Computed values

At the DFT (PBEsol) level, HgLi5 in P-6m2 shows an average volume per atom of 20.1 Å³ per atom.

According to HSE06@PBE, trigonal PbSn2C3 in P3m1 (-3% uniaxial strain along [0001], other dimensions held) has a theoretical band gap of 0.81 eV.